Calculated properties

Task: estimate the finite-field PBEsol result for those unreacted O-H bonds that were held in place (3 per cell) around the step O-H* + MoO2Cl2 → O-MoO2Cl* + HCl on amorphous HfO2 with 6.7 OH/nm² (1.2 nm² cell) (remark: not checked against measurements; one small patch, and a learned potential made the glass; the product may have lower forms; each bond is taken as a local mode).
Answer: ΣI_IR of their stretches (after the step, E ∥ surface normal) 354 km/mol

Q: What does HSE06-D3(BJ)//r2SCAN+rVV10 give for the etch reaction CdF2(s) + HCOOH(g) → CdF(HCOO)(g) + HF(g) of bulk CdF2 in Fm-3m (remark: only r2SCAN+rVV10 has a lab check's verdict)?
A: The ΔE_rxn per atom removed (overall reaction) is 2.61 eV.

Q: What does r²SCAN give for C_As–Te_As in zincblende AlAs in F-43m (charge 0, Cs symmetry, local vibrational mode: the 2nd highest of 13 found about its light atoms) (remark: further local modes may be missing)?
A: The kinetic energy distribution (KED) fraction for the C atom in the defect is 0.83, the proportion of the vibrational mode's kinetic energy carried by an Al neighbour 2.03 Å away from the C of the defect (greater share of 2 such neighbours) is 0.08, the mode kinetic energy fraction on Al at 2.03 Å from the defect C atom (lower value of 2 such neighbors) is 0.07 and the angle between ⟨110⟩ and the displacement of the defect C atom is 1 deg.

Q: What does HISS give for near-interface oxygen vacancy in a-HfO2/a-SiO2 (0.6 Å into the amorphous HfO2 from interface 2, total charge 0, reaction: the O vacancy + H2 → 2 H on its cations) (remark: one path at one site in one model; not checked against measurements)?
A: The ETS − EIS is 0.54 eV, the backward barrier is 2.42 eV and the reaction energy (negative = exothermic) is -1.88 eV.

Q: What does PBEsol ΔSCF on r2SCAN+rVV10 geometries give for a Cl atom (bonded to 3 Au of the surface) of the adsorbed product of the step MoO2Cl2 → MoO2Cl* + Cl* on bare Au(111) surface (coverage 0.86 per nm²) (remark: not checked against measurements; the real surface's full reconstruction is left out; the product may have lower forms)?
A: The BE(Cl 2p3/2) + Φ(adsorbate-free surface) − BE(Cl 2p3/2, Cl bonded to Mo in MoO2Cl2 gas) is -3.68 eV.

Q: What does PBEsol ΔSCF on r2SCAN+rVV10 geometries give for an N atom (in H7NSi3; bonded to 3 Si) of reacted trisilylamine (split into H7NSi3 (on N) and 2 × H (on Ga)) on clean GaN(10-10) surface (coverage 1.01 per nm²) (remark: not checked against measurements; other products may be lower)?
A: The N 1s binding energy shift relative to N bonded to 3 Si in gas-phase SiH3(NSi2H6) is -0.70 eV.

Q: What does r2SCAN+rVV10 give for the etch step (*O)2SiF2 + HCl(g) → (*O)SiClF2 + *OH (HCl breaking the Si-O back bond; once the site has reacted with 1 HF) on α-quartz SiO2(10-10) surface with 7.6 vicinal Si-OH groups per nm² (1.31 nm² cell) (remark: not checked against measurements)?
A: The binding energy of the reactant to the surface (negative if bound) is -0.39 eV, the ΔE_rxn from isolated reactants to product is 0.30 eV and the product energy relative to the separated reactants at the best site found is -0.06 eV.

Task: estimate the HSE06 on r2SCAN geometries result for a Zn atom (neighbours O at 1.96, 1.97, 2.02 and 2.37 Å; H at 1.64 Å; nearest metal In at 2.97 Å; 1.64 Å from the defect) at interstitial H (charge -1; as H on metal; nearest metals Zn at 1.6 Å, In at 1.8 Å, Zn at 2.3 Å, Zn at 3.3 Å and In at 3.4 Å) in amorphous indium-zinc oxide (1:2 In:Zn) (remark: such values missed their lab check; a learned potential made the glass; usually not the lowest form at this charge; the sign means little, as η is near 1).
Answer: zinc-67 quadrupolar coupling C_Q 8.5 MHz and ηQ 0.92

Task: estimate the r²SCAN result for Be on C's site next to a vacancy of C in C in Fd-3m (net spin 1 μB at charge +1 and 0 μB at charge 0) (remark: one charge would lose its carrier to a band; such barriers missed their lab check, and real ones can be far lower).
Answer: classical hole trapping barrier from configuration-coordinate potential energy curves, defect charge 0 before capture 0.28 eV and nonradiative hole capture barrier in the Marcus approximation, charge state 0 before capture 0.29 eV

Task: estimate the r²SCAN result for Ga-site As at the Ga core of the 90° Lomer dislocation in cubic GaP in F-43m (Burgers vector 1/2⟨110⟩, line along ⟨110⟩, glide plane (001), core structure: 5/7 ring, one defect per 15.4 Å of line) (remark: this method missed its lab check in Si; includes the potential of a charged line, which depends on the cell; the crystal between the cell's cores is strongly sheared).
Answer: binding energy to the dislocation (positive = attractive) for a mid-gap Fermi level, charge state +2 at the core and +1 in the bulk 1.96 eV, binding energy to the dislocation in charge state +2 (positive = attractive) 2.45 eV and binding energy to the dislocation in charge state +1 (positive = attractive) 1.29 eV

Q: What does ωB97M-V/C-PCM//B3LYP-D4 give for the wet-etch step in which aqueous HF2⁻ breaks the Y-O bond of the Y2O3 cluster model Y(OH)2(H2O)-OY(OH)2(H2O) (3 further explicit waters, etchant at 1 mol/L, a path on which the metal first binds the new group) (remark: this method missed its lab check; the change with temperature is unreliable; the metal has fewer neighbors than in many solids, so may react far more easily than its film; the metal may hold too few waters; ωB97M-V's barriers on metals are below measured ones; forms with a further bridge, which can be much lower, were left out)?
A: The log₁₀(k_TST/s⁻¹) per bond (80 °C, [etchant] = 1 M) is 4.0.

Task: estimate the binary-encounter-Bethe (BEB) theory on G0W0 levels//ωB97X-D3(BJ) result for gaseous [TaF5]2 (name: tantalum pentafluoride dimer) (remark: not checked against measurements).
Answer: total electron-impact ionization cross section at 500 eV 11.4 Å² and total electron-impact ionization cross section at 1000 eV 7.33 Å²

Task: estimate the r2SCAN+rVV10 result for monoclinic (P21/c) HfO2 with Sc on 6.25% of the cation sites and compensating vacancies on 1.56% of the O sites (clamped to the polar phase's (001) plane at +1% biaxial strain, in its own lowest orientation, one quasi-random Hf30Sc2O63 cell) (remark: not checked against measurements).
Answer: energy difference from the polar Pca2_1 film, E − E_film(Pca2_1) -43.2 meV per formula unit

Q: What does DLPNO-CCSD(T)/CBS//B3LYP-D4 plus ωB97M-V/SMD solvation give for the aqueous cleavage of the Si-O bond of Si(CH3)(OH)2-OH (a cluster model of a low-k organosilicate) by water (3 further explicit waters, in pure water, associative path) (remark: this method missed its lab check)?
A: The effective activation Gibbs energy at 25 °C (maximum rise above the lowest preceding minimum, reactants included) is 122.4 kJ mol⁻¹ and the log10 of the per-bond transition state theory rate in s⁻¹ at 25 °C in pure H2O is -8.7.

Q: What does rev-vdW-DF2 with spin-orbit coupling give for a bilayer of GaSe-type GaInSe2 (Se-In-Ga-Se from the bottom) on ZrSe2 in AbC BccB stacking (sites lettered from the bottom, anions in capitals, strained to a common lattice) (remark: not checked against measurements)?
A: The VBM at Γ relative to the vacuum level above is -5.484 eV, the contribution of layer 1 from the bottom to the valence band maximum is 93 %, the contribution of layer 2 from the bottom to the valence band maximum is 7 %, the M-point conduction-band minimum (CBM) measured from the upper-surface vacuum level is -5.049 eV, the proportion of the conduction-band-edge state localised in layer 1 from the bottom is 98 % and the proportion of the conduction-band-edge state localised in layer 2 from the bottom is 2 %.

Task: estimate the RPBE-D3//r2SCAN+rVV10 result for PH3 adsorbed on fluorinated α-Al2O3(1-102) with 8.2 terminal F and 8.2 bridging F per nm² (coverage 0.82 per nm², intact) (remark: not checked against measurements; the surface is metastable, as it has a lower form; a bond of the surface opens).
Answer: E_slab+ads − E_slab − E_ads,free -0.52 eV